Simulation summary

EAM (force field) gives delta-Ni2Al3 (+2.25% shear strain between [1-100] and [0001]) an energy relative to the unstrained cell of 0.488 meV/atom and a shear stress of 0.433 GPa.
DFT-PBEsol predicts that PtUSb [P6_3/mmc, No. 194] (remark: doubtful: this method may have relaxed the cell to another structure than the given one) has a density of 15.49 g/cm³, a mean distance to the nearest neighbour of 2.808 Å, a lattice constant a of 4.945 Å, a lattice constant c of 5.616 Å and a mean distance from the Pt site to its 11 nearest neighbours of 3.025 Å.
TM predicts that PtFe3Ir3 [Cmcm, No. 63] has a density of states within about 0.4 eV of the Fermi level of 0.999 states/eV per atom and a largest spin moment on one atom of 2.797 μB.
rVV10 predicts that C16H20S2 [P-1, No. 2] (at 1 GPa) has a calculated smallest direct gap of 2.343 eV.
DFT-PBEsol gives FeWTa2 [P4/mmm, No. 123] (spins alternating (100) planes) a net moment of 0.00 μB per atom.
HSE06+D3(BJ) gives C12H16CdN2O8 [C2/m, No. 12] (at 1.5 GPa) (remark: doubtful) a hole mass (harmonic mean over directions) of 4.064 m_e.
r2SCAN+SOC predicts that AlAg7 [Fm-3m, No. 225] has a volume of 17.0 Å³ per atom.
DFT-HSE06 gives GaScN2 [P-3m1, No. 164] a calculated smallest direct gap of 2.089 eV and a median energy of the optical transitions of 6.861 eV.